With r2SCAN, we obtain for the Mössbauer hyperfine parameters of 119Sn in tetragonal SnCa$_4$S$_5$ (I4) a chemical isomer shift of tin relative to SnO$_2$ or CaSnO$_3$ of 3.98 mm/s, a quadrupole splitting ΔE$_Q$ of Sn of 0.81 mm/s, a Sn-site V$_{zz}$ of -9.76 ×10²¹ V/m² and an asymmetry parameter η of the Sn EFG tensor of 0.00.

With r2SCAN, we obtain for the 119Sn Mössbauer spectrum of Y12Fe6Sn (Im-3) a chemical isomer shift of tin relative to SnO$_2$ or CaSnO$_3$ of 1.65 mm/s and a quadrupole splitting ΔE$_Q$ of Sn of 0.00 mm/s.

Calculations on the Mössbauer hyperfine parameters of 119Sn in orthorhombic BiSnY$_4$N (Cmcm) with r²SCAN+rVV10 yield a chemical isomer shift of tin relative to SnO$_2$ or CaSnO$_3$ of 1.70 mm/s, a quadrupole splitting ΔE$_Q$ of Sn of 0.32 mm/s, a Sn-site V$_{zz}$ of -3.90 ×10²¹ V/m² and an asymmetry parameter η of the Sn EFG tensor of 0.06.

With r2SCAN, we obtain for the Mössbauer hyperfine parameters of 119Sn in rhombohedral SnNi$_3$Ca$_2$ (R$\bar{3}$m) a chemical isomer shift of tin relative to SnO$_2$ or CaSnO$_3$ of 1.59 mm/s, a quadrupole splitting ΔE$_Q$ of Sn of -0.05 mm/s, a Sn-site V$_{zz}$ of 0.62 ×10²¹ V/m² and an asymmetry parameter η of the Sn EFG tensor of 0.00.

With r2SCAN, we obtain for the Mössbauer hyperfine parameters of 119Sn in tetragonal Sn$_2$InZr (P4/mmm) a chemical isomer shift of tin relative to SnO$_2$ or CaSnO$_3$ of 2.17 mm/s, a quadrupole splitting ΔE$_Q$ of Sn of -0.84 mm/s, a Sn-site V$_{zz}$ of 10.2 ×10²¹ V/m² and an asymmetry parameter η of the Sn EFG tensor of 0.00.

With r²SCAN+rVV10, we obtain for the Mössbauer hyperfine parameters of 119Sn in triclinic VSn$_2$RbF$_8$ (P$\bar{1}$) a chemical isomer shift of tin relative to SnO$_2$ or CaSnO$_3$ of 3.55 mm/s, a quadrupole splitting ΔE$_Q$ of Sn of 1.50 mm/s, a Sn-site V$_{zz}$ of -18.0 ×10²¹ V/m² and an asymmetry parameter η of the Sn EFG tensor of 0.22.

Calculations on the 119Sn Mössbauer spectrum of MnSnI4 (C2/m) with r²SCAN+rVV10 yield a chemical isomer shift of tin relative to SnO$_2$ or CaSnO$_3$ of 4.05 mm/s, a quadrupole splitting ΔE$_Q$ of Sn of -0.12 mm/s, a Sn-site V$_{zz}$ of 1.34 ×10²¹ V/m² and an asymmetry parameter η of the Sn EFG tensor of 0.61.

Calculations on the Mössbauer hyperfine parameters of 119Sn in monoclinic Bi$_2$SnY$_6$Te$_3$ (C2/m) with r²SCAN+rVV10 yield a chemical isomer shift of tin relative to SnO$_2$ or CaSnO$_3$ of 1.84 mm/s, a quadrupole splitting ΔE$_Q$ of Sn of -0.11 mm/s, a Sn-site V$_{zz}$ of 1.37 ×10²¹ V/m² and an asymmetry parameter η of the Sn EFG tensor of 0.01.

Calculations on the 119Sn Mössbauer spectrum of Ba2RhSn6 (P-3m1) with r2SCAN yield a chemical isomer shift of tin relative to SnO$_2$ or CaSnO$_3$ of 2.29 mm/s, a quadrupole splitting ΔE$_Q$ of Sn of 1.11 mm/s, a Sn-site V$_{zz}$ of -13.4 ×10²¹ V/m² and an asymmetry parameter η of the Sn EFG tensor of 0.07.

Calculations on the 119Sn Mössbauer spectrum of LaNi2SnAs (P4/nmm) with r2SCAN yield a chemical isomer shift of tin relative to SnO$_2$ or CaSnO$_3$ of 1.71 mm/s, a quadrupole splitting ΔE$_Q$ of Sn of -0.29 mm/s, a Sn-site V$_{zz}$ of 3.49 ×10²¹ V/m² and an asymmetry parameter η of the Sn EFG tensor of 0.00.

Calculations on the Mössbauer hyperfine parameters of 119Sn in monoclinic SnGaRu$_2$La$_2$ (Cm) with r2SCAN yield a chemical isomer shift of tin relative to SnO$_2$ or CaSnO$_3$ of 1.82 mm/s, a quadrupole splitting ΔE$_Q$ of Sn of -1.53 mm/s, a Sn-site V$_{zz}$ of 16.3 ×10²¹ V/m² and an asymmetry parameter η of the Sn EFG tensor of 0.91.

With r2SCAN, we obtain for the Mössbauer hyperfine parameters of 119Sn in cubic SnCoFeTa (F$\bar{4}$3m) a chemical isomer shift of tin relative to SnO$_2$ or CaSnO$_3$ of 1.08 mm/s and a quadrupole splitting ΔE$_Q$ of Sn of 0.00 mm/s.

Calculations on the Mössbauer hyperfine parameters of 119Sn in orthorhombic Sn$_2$Ga$_2$La$_5$ (Cmce) with r2SCAN yield a chemical isomer shift of tin relative to SnO$_2$ or CaSnO$_3$ of 1.98 mm/s, a quadrupole splitting ΔE$_Q$ of Sn of -0.96 mm/s, a Sn-site V$_{zz}$ of 11.6 ×10²¹ V/m² and an asymmetry parameter η of the Sn EFG tensor of 0.08.

Calculations on the Mössbauer hyperfine parameters of 119Sn in hexagonal Sn$_3$CuNb$_5$ (P6$_3$/mcm) with r2SCAN yield a chemical isomer shift of tin relative to SnO$_2$ or CaSnO$_3$ of 1.57 mm/s, a quadrupole splitting ΔE$_Q$ of Sn of -0.75 mm/s, a Sn-site V$_{zz}$ of 8.36 ×10²¹ V/m² and an asymmetry parameter η of the Sn EFG tensor of 0.69.

Calculations on the Mössbauer hyperfine parameters of 119Sn in monoclinic SnCaS$_3$ (P2$_1$/c) with r²SCAN+rVV10 yield a chemical isomer shift of tin relative to SnO$_2$ or CaSnO$_3$ of 1.33 mm/s, a quadrupole splitting ΔE$_Q$ of Sn of 0.80 mm/s, a Sn-site V$_{zz}$ of -8.55 ×10²¹ V/m² and an asymmetry parameter η of the Sn EFG tensor of 0.88.

Calculations on the Mössbauer hyperfine parameters of 119Sn in orthorhombic SnIn$_5$La$_6$ (Immm) with r2SCAN yield a chemical isomer shift of tin relative to SnO$_2$ or CaSnO$_3$ of 2.05 mm/s, a quadrupole splitting ΔE$_Q$ of Sn of -0.27 mm/s, a Sn-site V$_{zz}$ of 3.09 ×10²¹ V/m² and an asymmetry parameter η of the Sn EFG tensor of 0.54.